Computed values

| Compound | Space group | System | Theory | Remark | Result |
|---|---|---|---|---|---|
| amorphous indium gallium zinc oxide with an atomic ratio of In:Ga:Zn = 3:2:1 | - | O atom (bonded to 2 In and 1 Ga at 1.92 to 2.14 Å), melt-quench model no. 4, without defects | r2SCAN | such values missed their lab check; a learned potential made the glass | ¹⁷O quadrupole coupling constant (C_Q) 4.31 MHz; asymmetry parameter η of the electric field gradient tensor 0.79 |
| wurtzite GaN | P63mc | interstitial Ir, charge 0, spin 1/2, about Cs symmetry, nucleus: Ga with 4 N at 1.91 to 2.06 Å and 1 Ir at 2.43 Å, 2.43 Å from the atom with the most spin, mean of 2 alike | HSE06 | - | Voronoi atomic spin population ρ 0.010 electrons; site-projected net spin of s character (PAW sphere) -0.005 electrons; net p-electron spin within the atom's projector augmented-wave sphere -0.006 electrons; N_d↑ − N_d↓ in the atom's PAW sphere 0.014 electrons |
| product-side complex on the gas-phase ligand-exchange pathway from WH2F4 + AlH3 to WH3F3 + AlH2F | - | multiplicity: singlet | r²SCAN-D4//ωB97X-D3(BJ) | not checked against measurements | enthalpy minus the summed enthalpies of the isolated reactants, all at 298 K -254.8 kJ mol⁻¹ |
| nitrided SiO2 on 4H-SiC(11-20) | - | C atom (bonded to 1 C at 1.67 Å and 3 Si at 1.93 to 1.94 Å; bonded to the added C; 5.1 Å into the 4H-SiC from the interface) at C on Si's site (charge 0; 3.7 Å into the 4H-SiC from the interface) in a stack | HSE06 ΔSCF | atoms' shifts narrowly missed their lab check; one small model of the interface | change in the same atom's C 1s binding energy on introducing the defect 0.67 eV |
| (10-14) FeCl2 | - | reaction Fe(CH3)* + Cl* + CH4(g) → Fe(CH3)2* + HCl(g) at a top Fe atom (originally bonded to 5 Cl), cell area 1.50 nm² | HSE06-D3(BJ)//r²SCAN+rVV10 | not checked against measurements; another spin state is close in energy; includes a rearrangement of the surface | reaction energy ΔE for taking up the ligand 4.11 eV |
| amorphous ternary oxide containing indium and gallium in a mole ratio of 1 to 5 | - | O atom (bonded to 3 Ga; 2.85 Å from the defect) at an O vacancy (charge 0; the missing O was bonded to 3 Ga; nearest metals Ga at 1.4 Å, Ga at 1.7 Å, Ga at 2.1 Å, Ga at 3.1 Å and Ga at 3.6 Å) | r2SCAN | not checked against measurements; a learned potential made the glass; with the core hole its sign may differ | O 1s binding energy shift in the initial-state approximation, relative to the O mean in the pristine film 0.07 eV; defect-induced initial-state shift in the O 1s binding energy of the same atom 0.00 eV |
| gas-phase abstraction Rh(EtCp)(CO)2 + NH2 → Rh(cyclo[C(CHCH3)CHCHCHCH])(CO)2 + NH3 | - | - | r²SCAN-D4//ωB97X-D3(BJ) | the same calculation in ωB97M-V missed its lab check on transition metals' reaction enthalpies | ΔH_rxn at 298 K -88.4 kJ mol⁻¹ |
| amorphous Si2N2O with 1.7 × 10¹⁴ NH2/cm², 3.4 × 10¹⁴ OH/cm² and 3.4 × 10¹⁴ NH/cm² | - | etch step (*N)(*O)2Si(NH2) + HF(g) + NH3(g) → (*N)(*O)2SiF + NH3(g) + NH3(g) (HF replacing NH2, with NH3 as the proton's relay), at the Si atom initially bonded to two O (1.63, 1.64 Å) and two N (1.71, 1.72 Å), 1.71 Å bond cleaved, 1.18 nm² surface cell | r²SCAN+rVV10 | its edge-sharing tetrahedra may be unusually reactive; one patch of a glass that a learned potential made; one site of one small amorphous model; the surface is metastable, as it has a lower form | change in zero-point energy from isolated reactants to isolated products 0.04 eV |
| TiN(100) surface without adsorbates | - | one impact of a neutral 5 eV Cl atom, at normal incidence, aim 0.1 Å from the highest Ti, passing 0.10 Å from Ti at depth 0.2 Å and 0.10 Å from N at depth 2.2 Å, slab at T = 0 K, depths relative to the highest host atom (positive below, negative above) | r²SCAN molecular dynamics | the total energy wasn't well conserved; one trajectory, not a mean | slab kinetic energy at 1.3 fs 0.00 eV; slab kinetic energy at 10.8 fs 0.11 eV; slab kinetic energy at 20 fs 0.25 eV; slab kinetic energy at 31.2 fs 1.31 eV; slab kinetic energy at 39.2 fs 4.82 eV; slab kinetic energy at 57 fs 1.14 eV |
| amorphous In-Ga-Zn oxide (In:Ga:Zn = 4:1:1) | - | Ga atom (bonded to 5 O; 3.59 Å from the defect) at an O vacancy with one H 3.6 Å away (charge -1; as H on metal; the missing O was bonded to 2 In, 1 Ga and 1 Zn; the metals nearest to the vacant site are Zn at 1.8 Å, In at 1.8 Å, Zn at 2.5 Å, In at 2.7 Å and In at 3.5 Å) | HSE06 on r²SCAN geometries | such values missed their lab check; a learned potential made the glass; it may ionize in a larger cell; metals trap two of the electrons, and in HSE06 such forms are almost never as stable as charge +1 | ⁷¹Ga quadrupole coupling C_Q (eQV_zz/h) 16.1 MHz |
| aqueous conversion of [Mg(C2HO4)(H2O)4]⁺ (octahedral, singlet, ligand bound by 2 carboxyl O, protonated at carboxyl O) to [Mg(C2HO4)(H2O)5]⁺ (octahedral, singlet, ligand bound by 1 carboxyl O, protonated at carboxyl O) | - | balanced by liquid water; ligand, in any protonation state: oxalate | ωB97M-V/SMD//B3LYP-D4 with 12 explicit outer waters and a learned potential's vibrations | not checked against measurements; unsure by about 10 kJ/mol | standard ΔG at 25 °C 6.0 kJ mol⁻¹ |
| C54-type TiSi2(001), clean and reconstructed, after S adsorption at 15.3 nm⁻² | - | reaction 1/2 S2(g) → S(surface), cell area 1.57 nm² | r²SCAN+rVV10 | not checked against measurements; a rebuilt layer, which a real surface needn't reach | cumulative average reaction energy up to this coverage, starting from zero -2.08 eV; incremental reaction energy, averaged from 11.5 per nm² up to this coverage -1.78 eV |
| first activated complex formed as HF splits the silicon–oxygen bond of Si(OH)2F-OSi(OH)3 (a cluster mimicking SiO2) in aqueous solution | - | no further explicit waters, etchant at 1 mol/L, associative path; at this point: Si-F forms and H transfer | ωB97M-V/SMD//B3LYP-D4 | - | Si-O Wiberg bond order (bond to the leaving group) 0.78; IAO charge on the central Si atom 2.03 e; leaving O atom charge (IAO) -1.01 e; Si-F WBO (bond being formed) 0.17 |
| gaseous HgI2 in the saturated vapor over solid HgI2 | - | layer lattice, sp. gr. I41/amd, primitive-cell Z = 8 | r²SCAN+rVV10//rev-vdW-DF2 | the same calculation in rev-vdW-DF2 missed its lab check on differences between like compounds; melting and decomposition are ignored | mole fraction x at the 1 Torr vapor-pressure temperature 1 |
| reaction SiClOC(CH3)(CHC(CH3)(O))* → SiOC(CH3)(CHC(CH3)(O))* + Cl* on Sc/Si-terminated ScSi(010) (axes c < a < b) | - | - | rev-vdW-DF2 | - | Si–Cl distance in the transition state, breaking bond 2.78 Å; abs(ν_imag) at the TS, rigid slab 67 cm-1; q_ads(TS), net Bader charge -2.09 e; ZPE(TS) − ZPE(reactant state) -0.02 eV |
| cubic Nb-Al compound Nb3Al | No. 223 | isolated [111] nanowire with a diameter of 0.45 nm, made, 8 atoms per unit cell, composition Al2Nb6 | RPBE on rescaled r²SCAN geometries | not checked against measurements; partly reconstructed from the ideal cut | formation energy per atom relative to the parent bulk crystal at 0 K 2.029 eV atom⁻¹; surface excess energy based on nominal area at 0 K 2.03 J/m2 |
| A-type La2O3 | - | (N_O + Si_La) complex, charge 0, on the O site with 4 La at 2.37 to 2.45 Å, atom: O with 1 Si at 1.68 Å and 3 La at 2.64 to 2.73 Å, 1.7 Å from the defect | PBEsol ΔSCF on r²SCAN geometries | such values missed their lab check | O 1s core-level shift relative to the same site in the perfect crystal 0.70 eV; O 1s BE shift referenced to the mean over O sites in the pristine host 0.83 eV |
| α-Al2O3 | - | Pt_i defect, charge +1, spin 1/2, about C1 symmetry, nucleus: Pt with 5 O at 2.02 to 2.31 Å and 1 Al at 2.19 Å, part of the defect and with the most spin | HSE06 | transition-metal guests' couplings missed their lab check; much of the isotropic part may be the PAW potential's error; the orbital term is left out, and may be large | platinum-195 hyperfine interaction principal value of least magnitude -1903 MHz; principal component of A(¹⁹⁵Pt) with the middle absolute value -2062 MHz; ¹⁹⁵Pt hyperfine A-tensor eigenvalue of greatest magnitude -2889 MHz; ¹⁹⁵Pt isotropic hyperfine coupling, core-polarization part -1373 MHz |
| GaEt3 adsorbed on bare Cu2O(111) | - | coverage 0.81 per nm², reacted: split into GaC4H10 (on O) and CuC2H5O (with CuO from the surface, unbound), 1 Ga-C bond opened | ωB97M-V//r²SCAN+rVV10 | not checked against measurements; other products may be lower | reactive adsorption energy E_ads vs. gas-phase adsorbate (more negative = stronger binding) -2.54 eV |
| α-quartz SiO2 | P3221 | Sn on Si's site next to interstitial Na, charge +1, atom: Na with 6 O at 2.19 to 2.47 Å and 1 Si at 2.79 Å, part of the defect | PBEsol ΔSCF on r²SCAN geometries | such values missed their lab check, which had only other elements | Na 1s BE shift referenced to the Na_i defect with charge +1 -0.13 eV |
| amorphous carbon-doped silicon oxide (SiCOH) with a methyl/Si molar ratio of unity (represented by Si22C22O33H66) | - | reaction Si-O + CH3OH → Si-OCH3 + H-O of one molecule with one Si-O bond, scission of one 1.63 Å bond chosen for its low-energy product, with 4 O around the attacked silicon and 2 Si subtending 128° at the leaving oxygen | r²SCAN on r²SCAN+rVV10 geometries | not checked against measurements; the glass is a bond-switching model | insertion energy of the intact molecule from the gas phase to a site beside the bond in the empty glass 0.25 eV |
| amorphous indium gallium zinc oxide with an atomic ratio of In:Ga:Zn = 3:1:1 | - | Ga atom (bonded to 4 O at 1.82 to 2.00 Å), melt-quench model no. 5, without defects | HSE06 on r²SCAN geometries | such values missed their lab check; a learned potential made the glass | ⁷¹Ga quadrupole coupling C_Q (eQV_zz/h) 25.1 MHz |
| ferroelectric o-phase (Pca21) HfO2 (001) layer between two grounded Ti-terminated TiN (111) contacts | - | 8 cation planes thick, rock-salt TiN strained to fit the film, abrupt single-domain model, polarization counted from cubic fluorite, with 1/2 O removed and 1/2 N added for each outermost cation at its top interface, polarized away from the top interface, at the interface that the polarization points toward | r²SCAN+rVV10 | not checked against measurements | surface density of contacts between the film's O and the electrode's Ti 12.7 per nm²; shortest O(film)–Ti(electrode) distance 1.97 Å; mean contact distance between the film's oxygen and the electrode's titanium atoms 2.12 Å; surface density of contacts between the film's Hf and the electrode's Ti 28.0 per nm²; shortest Hf(film)–Ti(electrode) distance 2.85 Å; mean contact distance between the film's hafnium and the electrode's titanium atoms 3.30 Å |
| Si adatom on Ni/Si-terminated δ-Ni2Si(001) | - | non-reconstructed surface, lowest-γ termination | r²SCAN + transition-state theory with r²SCAN vibrations | this method missed its lab check on pure metals' adatoms; its lowest form is Ni vacancy plus Si adatom plus Ni adatom; this ideal face wouldn't be stable in equilibrium | log10 of the defect diffusion coefficient along [010] in cm²/s at 300 °C -7.9; log₁₀ δD (surface mass transport, cm³/s, 100 °C, along [010], stoichiometric) -29.6; log₁₀ δD (surface mass transport, cm³/s, 300 °C, along [010], stoichiometric) -22.8; log₁₀ δD (surface mass transport, cm³/s, 400 °C, along [010], stoichiometric) -20.9 |
| amorphous ternary oxide containing gallium and zinc in a mole ratio of 2 to 1 | - | O atom (of a hydroxyl; neighbours Ga at 1.94 Å (which has 4 O), Zn at 2.11 Å (4 O), Zn at 2.14 Å (4 O); H at 0.974 Å; 0.97 Å from the defect) at interstitial H (charge +1; as a hydroxyl; nearest metals Ga at 2.4 Å, Zn at 2.5 Å, Zn at 2.6 Å, Ga at 2.8 Å and Ga at 3.1 Å) | r²SCAN with half a core hole | such values missed their lab check; a learned potential made the glass | O K-edge XANES onset shift (same atom, with defect minus without) 2.44 eV; E_centroid(with defect) − E_centroid(without defect) for the same atom's O K-edge absorption 1.07 eV |
| bond-breaking step that turns adsorbed SiCl2 into adsorbed SiCl plus chlorine adatom on Co/Si-terminated CoSi2(110) | - | - | rev-vdW-DF2 | - | Si–Cl distance in the transition state, breaking bond 2.61 Å; abs(ν_imag) at the TS, rigid slab 107 cm-1; q_ads(TS), net Bader charge -0.36 e; ZPE(TS) − ZPE(reactant state) -0.03 eV |
| monoclinic ZrO2 | - | C_i defect, overall spin moment 1 μB when the defect charge is -1, 0 μB when it is -2, metastable arrangement when it is -2 | r2SCAN | one charge is never the lowest (negative U); such values missed their lab check | relaxation energy in charge state -1, from the equilibrium geometry of charge state -2 1.11 eV; Huang–Rhys factor on the q = -1 potential energy surface, starting from the q = -2 structure 25; effective phonon energy ħΩ in charge state -1, along the -1/-2 configuration coordinate 38 meV; relaxation energy in charge state -2, from the equilibrium geometry of charge state -1 1.09 eV; Huang–Rhys factor on the q = -2 potential energy surface, starting from the q = -1 structure 23; effective phonon energy ħΩ in charge state -2, along the -1/-2 configuration coordinate 41 meV |
| cubic Cu | No. 225 | randomly distributed Sb_Cu substitutional defects, concentration of 2.9 per 100 host sites | PBEsol | - | Fermi-level DOS per atom 0.30 states/(eV atom) |
| beta-YF3 | - | H_F defect, at the 8d position surrounded by 3 Y and 8 F atoms at 2.55 Å on average | HSE06 | the host's gap may be too narrow | (2+/0) transition level above the valence band 4.96 eV; (2+/0) transition level below the conduction band 5.27 eV |
| diamond (C) | - | (V_C + V_C) complex, total magnetic moment 1 μB for q = +1 and 2 μB for q = 0 | HISS | the spin is unsure; such values missed their lab check | vertical photoluminescence energy for electron capture at charge +1 5.02 eV; vertical photoionization energy for electron emission from charge state 0 5.24 eV; vertical emission energy for radiative hole capture at charge state 0 0.78 eV; vertical excitation energy from the VBM to the defect level, initial charge state +1 1.00 eV |
| gas-phase dissociative electron attachment e⁻ + AlCl2(iPr-amd) → AlCl(iPr-amd) + Cl⁻ | - | iPr-amd: N,N'-diisopropylacetamidinato | r²SCAN-D4//ωB97X-D3(BJ) | not checked against measurements | thermochemical onset at 0 K 1.72 eV |
| short-circuited W(110)/Pca2_1-Hf0.5Zr0.5O2(001)/W(110) heterostructure | - | 8 cation planes thick, ordered alloy, bcc W strained to fit the film, abrupt single-domain model, polarization counted from cubic fluorite, with 1/2 H added for each outermost cation at its top interface, at the top electrode | LDA on r²SCAN+rVV10 geometries | the same calculation in r2SCAN+rVV10 missed its lab check; includes any change in the interface's bonding | change in electron Schottky barrier height on polarization reversal (P away from minus toward the electrode) -0.10 eV |